Simulation summary

Task: estimate the HSE06+D3 result for ordered SnS0.4Se1.6 (C2/m).
Answer: mean spacing of the layers 6.321 Å

Task: estimate the PBEsol result for the (110) surface plane of Bi3Te2Se2 (C2/m) (8.3 Å thick).
Answer: density of states within about 0.2 eV of the Fermi level 0.253 states/eV per atom

Task: estimate the PBEsol result for a (110) film of ScTiCo2 (approx. thickness 8 Å, Y instead of the outermost Sc).
Answer: net magnetic moment 0.01 μB per atom

Task: estimate the r2SCAN result for neutral antisite Al on the B sublattice (site 2 of 2) in johachidolite (CaAlB3O7) (supercell size: 48 atoms).
Answer: mean outward shift of the defect site's first shell of neighbours 0.215 Å and largest shift of a host atom 0.272 Å

Q: What does r2SCAN give for a neutral Ag interstitial in KAgRuF6 (P312) (27-atom cell, from the pure elements)?
A: The formation energy is 0.77 eV.

Task: estimate the PBEsol result for a neutral missing Y atom in Y2MnNiO6 (C2/m) (40-atom supercell, elemental reference states).
Answer: formation energy 9.00 eV

Task: estimate the r²SCAN+D3(BJ) result for B substituting for Ge in rutile GeO2 (P42/mnm) (12.5% B).
Answer: net spin moment of the cell 0.969 μB and largest spin moment on one atom 0.236 μB

Q: What does optB88-vdW give for the (10-11) surface plane of Ba2Ca7 (P-31m) (10.1 Å thick)?
A: The surface energy is 0.72 J/m².

Task: estimate the r2SCAN result for the (110) surface plane of TiTa4Mn5 (P4/mmm) (8.5 Å thick) (remark: doubtful).
Answer: work function 4.76 eV

Q: What does HSE06 give for a neutral missing Mg atom in Ca2Mg6Y (P6/mmm) (supercell size: 27 atoms)?
A: The density of states within about 0.4 eV of the Fermi level is 0.678 states/eV per atom.

Task: estimate the r2SCAN result for Br substituting for Te in Pd2Te3 (R-3c) (1 in 18) (remark: doubtful: it relaxed to a cell whose proportions differ from the given one's by over 8%).
Answer: substitution energy -0.16 eV

Q: What does rev-vdW-DF2 give for InGaSSe2 (R3m)?
A: The mean electron effective mass is 0.10 electron masses.

Task: estimate the r²SCAN+SOC result for the (010) surface plane of Ta5W (Cmmm) (20.8 Å thick).
Answer: density of states within about 0.2 eV of the Fermi level 1.138 states/eV per atom

Q: What does r²SCAN+SOC give for VRh6Al (P4/mmm)?
A: The density of states within about 0.4 eV of the Fermi level is 0.780 states/eV per atom.

Task: estimate the vdW-DF result for the (100) surface plane of ordered Ba0.75Sr0.25 (C2/m) (15.3 Å thick).
Answer: work function 0.55 eV

Q: What does mBEEF give for Fe-site Mo (site 1 of 4) in Fe4Co4PtNi (P4mm) (1 in every 16 substituted) (remark: doubtful)?
A: The net spin moment of the cell is 78.34 μB.

Q: What does HSE06 give for the (100) surface plane of FrLiHgSe2 (I-4m2) (6.6 Å thick)?
A: The electron affinity is 3.14 eV.

Q: What does HSE06 give for a neutral missing Hf atom in HfFe4Pd (F-43m) (24-atom supercell, elemental reference states) (remark: doubtful: it includes the strain energy of another functional's geometry)?
A: The formation energy is 3.34 eV.

Q: What does MS-PBEl give for Ti7RhAl4C4 (C2/m) (close pair) (remark: doubtful: it includes the strain energy of another functional's geometry)?
A: The interaction energy of the pair (negative for attraction) is -0.714 eV.

Q: What does PBEsol give for a (11-20) film of Mg2YAs2 (thickness ≈ 11 Å, indices referred to the ordered cell, Cd substituted for the outermost Mg)?
A: The density of states within about 0.2 eV of the Fermi level is 0.308 states/eV per atom.

Task: estimate the r2SCAN result for Sn3Si3C4Ge2 (Cm).
Answer: lattice constant a 6.188 Å, lattice constant b 10.70 Å, lattice constant c 6.309 Å, density 5.314 g/cm³, mean distance to the nearest neighbour 2.057 Å and β of the conventional cell 108.6 °

Task: estimate the r2SCAN result for the (101) surface plane of TiAu2 (I4/mmm) (12.7 Å thick).
Answer: mean distance to the nearest neighbour 2.737 Å, distance between the film's outermost nuclei 11.72 Å and shortest distance between two atoms 2.657 Å

Q: What does LDA give for the (110) surface of Ca2AuGa (P4/mmm) (10.1 Å film)?
A: The work function is 3.22 eV.

Q: What does PBEsol give for the (111) surface plane of VRu3 (Pm-3m) (8.7 Å thick)?
A: The density of states within about 0.2 eV of the Fermi level is 1.012 states/eV per atom.

Task: estimate the PET-MAD-S 1.6+D3(BJ) (machine-learned potential) result for Zr3SSe5 (P31m).
Answer: volume 25.0 Å³ per atom

Q: What does PBEsol+DMFT give for Co-site Ga in Co2Cu5 (R-3m) (Ga doping level: 25%)?
A: The largest lasting moment of a d shell in the paramagnet is 0.929 μB and the largest instantaneous moment of a d shell is 1.643 μB.

Task: estimate the HISS result for a sheet of NiO2.
Answer: computed widest gap near the Fermi level 3.918 eV and computed gap between filled and empty levels 3.918 eV

Q: What does PBEsol give for a neutral missing I atom (site 1 of 2) in CsAuI4O12 (C2) (supercell size: 36 atoms)?
A: The net spin moment of the cell is 1 μB and the largest spin moment on one atom is 0.411 μB.

Q: What does TASK give for the (010) surface plane of RbAgH2Br4 (I222) (8.1 Å thick)?
A: The ionization potential is 6.42 eV.

Task: estimate the HSE06 result for KNbO3 (P4mm).
Answer: computed widest gap near the Fermi level 2.953 eV and computed gap between filled and empty levels 2.953 eV

Q: What does HISS give for the (110) surface plane of ScTa4Fe5 (P4/mmm) (6.4 Å thick) (remark: doubtful: it includes the strain energy of another functional's geometry)?
A: The surface energy is 2.27 J/m².

Q: What does PBEsol give for a neutral missing Sb atom (site 5 of 6) in a sheet of Sb6S4Te5 (supercell size: 30 atoms)?
A: The height between the outermost atoms is 7.247 Å, the mean outward shift of the defect site's first shell of neighbours is 0.203 Å and the largest shift of a host atom is 0.590 Å.